1. LiNbO3-type ZnTiO3 (space group R3c): DFT-r2SCAN average QTAIM charge of Zn 1.38 e, average QTAIM charge of Ti 2.34 e, average QTAIM charge of O -1.24 e
2. Zr2TaAl (space group Pmmm): DFT-r2SCAN reflectance at 450 nm 57 %, reflectance at 550 nm 56 %, reflectance at 633 nm 56 %, reflectance at 650 nm 56 %
3. SSe₂Zr₂ (space group #12): DFT-r2SCAN average Bader volume of Zr 13.9 Å³, average Bader volume of Se 28.8 Å³, average Bader volume of S 26.0 Å³
4. NiRh4Pt5 (space group Pmmm): DFT-r2SCAN average QTAIM charge of Ni 0.44 e, average QTAIM charge of Rh 0.19 e, average QTAIM charge of Pt -0.24 e